Computed values

diamond (C), phosphorus–hydrogen defect pair (P$_{C}$–H$_{i}$) by DFT-r2SCAN => E$_{bind}$ (energy released on pairing) for P$_{C}$[1+] + H$_{i}$[0] -> (P$_{C}$–H$_{i}$)[1+] -0.17 eV, E$_{bind}$ (energy released on pairing) for P$_{C}$[1+] + H$_{i}$[1−] -> (P$_{C}$–H$_{i}$)[0] 1.97 eV
intermetallic WMo$_{5}$Al$_{2}$ in P-4m2, #115 by DFT-r2SCAN => Fermi-level density of states g(E$_{F}$) in the presence of SOC 0.44 per eV per atom
zinc selenide ZnSe, interstitial manganese (Mn$_{i}$) diffusion, charge state +1, unpaired electrons: 4 by DFT-r2SCAN => migration barrier in all three dimensions 0.37 eV
hafnium oxide HfO$_{2}$ in Pca2$_{1}$, #29, hafnium-site carbon (C$_{Hf}$) by r²SCAN with HSE06 band edges (remark: further charges may be stable) => unpaired electron count at charge -4 0.00
high-temperature La$_{2}$WO$_{6}$, lanthanum-site ytterbium (Yb$_{La}$), Wyck. 2a, frac. coords. 0 0.04 0, most defect-favoring growth limit by r²SCAN with HSE06 band edges => defect formation energy ΔH$_{D}$,q (q = +1, E$_{F}$ = E$_{V}$) -0.92 eV, defect formation energy ΔH$_{D}$,q (q = 0, E$_{F}$ = E$_{V}$) -0.04 eV, defect formation energy ΔH$_{D}$,q (q = -1, E$_{F}$ = E$_{V}$) 3.32 eV
Mg$_{x}$Ag$_{1-x}$Te (x = 0.625) in P6$_{3}$mc, #186, random mixed crystal by r²SCAN+rVV10 => V/N 32 Å^3/atom
ScHfCoIr in F-43m, (100) surface, ending in half a plane of CoIr over ScHf by DFT-r2SCAN => scalar surface stress ½ Tr f (positive if tensile) 1.0 N/m
rubidium magnesium arsenide Rb$_{2}$Mg$_{5}$As$_{4}$ in Cmcm, #63, arsenic-site carbon (C$_{As}$), Wyckoff position 8g (0.16, 0.75, 0.25), chemical potential limit giving the lowest defect formation energy by r²SCAN+rVV10 with HSE06 band edges (remark: further charges may be stable) => defect formation energy ΔH$_{D}$,q (q = +1, E$_{F}$ = E$_{V}$) 2.78 eV, defect formation energy ΔH$_{D}$,q (q = 0, E$_{F}$ = E$_{V}$) 2.65 eV, defect formation energy ΔH$_{D}$,q (q = -1, E$_{F}$ = E$_{V}$) 3.35 eV